LDA run on BaSrIn2O5 (space group Cm) (remark: doubtful: it includes the strain energy of another functional's geometry) finished: formation energy per atom = -2.35 eV/atom
RPBE run on wurtzite AlN, (10-10)-oriented surface, 13.5 Å film finished: theoretical energy band gap = 2.73 eV [experimental value: bulk AlN (2H, P63mc): band gap = 6.2 eV (300 K)]
PBEsol run on Ga3PAsSb (space group P3m1), (11-20) surface, 6.1 Å film finished: electron affinity χ = 4.85 eV
PET-OMAD-S (machine-learned potential) run on InBi (space group No. 129), (1 0 0)-oriented surface, 7.5 Å film finished: surface energy = 0.42 J/m^2
PBEsol run on Li3PS2Se2 (space group No. 42), (1 1 0)-oriented surface, 14.4 Å film finished: electron affinity χ = 3.87 eV
PBEsol run on Ta2NbC3 (space group Immm), (010) surface, 4.4 Å film (remark: doubtful) finished: electronic DOS in a window of about ±0.2 eV centered on the Fermi energy = 0.354 states/eV per atom
r²SCAN run on diamond cubic Si finished: bulk elastic modulus = 96 GPa [experimental value: bulk modulus = 98.8 GPa (isothermal)]
PBEsol run on In2Sn (space group No. 12), (0 1 0)-oriented surface, 8.4 Å film finished: mean nearest-neighbour distance = 3.197 Å, vertical distance between the film's topmost and bottommost nuclei = 6.428 Å, minimum interatomic distance = 3.159 Å
PBEsol run on AlB3N4 (space group No. 38) finished: theoretical largest energy gap near the Fermi level = 3.054 eV, theoretical highest occupied to lowest unoccupied eigenvalue gap = 3.054 eV
PET-MAD-S 1.6 (machine-learned potential) run on In2Ga2Sb3P (space group No. 160) finished: average volume per atom = 29.8 Å^3/atom
PBE run on Ge6Si (space group No. 12), neutral germanium vacancy (VGe) (site 2 of 6), 56-atom cell, Ge-rich (remark: doubtful) finished: E_f = 1.99 eV
HSE06@PBE run on CsRb3Li2In2Cl12 (space group R3m) finished: theoretical energy band gap = 4.75 eV
HSEsol run on zinc-blende CdSe (space group F-43m), (110) surface, 11.0 Å film finished: theoretical energy band gap = 2.00 eV [experimental value: bulk CdSe (zincblende, F-43m): band gap = 1.7 eV (300 K)]
vdW-DF-cx run on Li8PbO6 (space group No. 148), neutral lithium self-interstitial (Li_i), 30-atom cell, from the pure elements finished: E_f = -0.44 eV
MACE-MPA-0 (machine-learned potential) run on C (space group Fd-3m), Al substituting for C, 1 in 32 finished: substitutional energy = 5.40 eV
PW91 run on SnPbSi3CGe4 (space group No. 8), (0 1 0)-oriented surface, 3.9 Å film (remark: doubtful: it includes the strain energy of another functional's geometry) finished: surface energy = 0.54 J/m^2
PET-OMAD-S (machine-learned potential) run on In5BN6 (space group No. 157), substitutional tin on the indium site (SnIn) (site 2 of 2), 1 in 15 finished: substitutional energy = 0.20 eV
PBE+D3(BJ) run on In6Ga6Te2SSe9 (space group P31m) finished: formation energy per atom = -0.45 eV/atom
PBEsol run on Ta2O5 (space group No. 65), (0 1 0)-oriented surface, 13.0 Å film finished: mean nearest-neighbour distance = 1.930 Å, vertical distance between the film's topmost and bottommost nuclei = 11.01 Å, minimum interatomic distance = 1.881 Å
HSEsol run on TiSiO4 (space group Cmmm) finished: theoretical E_g^dir = 2.593 eV
HSE06 run on Al4AsP3 (space group No. 215) (remark: doubtful: it includes the strain energy of another functional's geometry) finished: ΔE_mix vs. F-43m AlP and F-43m AlAs = 5.419 meV per atom
PET-OMAD-S+D3(BJ) (machine-learned potential) run on Sn3S2Se4 (space group No. 156), substitutional antimony on the selenium site (SbSe) (site 4 of 4), 1 in 16 finished: substitutional energy = 0.90 eV
PBEsol+D3 run on As2Se3 (space group No. 14), isolated sheet, 2 layers finished: electron affinity χ = 4.13 eV
rVV10 run on anti-NiAs-type NbN, (10-10)-oriented surface, 5.1 Å film (remark: doubtful: it includes the strain energy of another functional's geometry) finished: surface energy = 2.33 J/m^2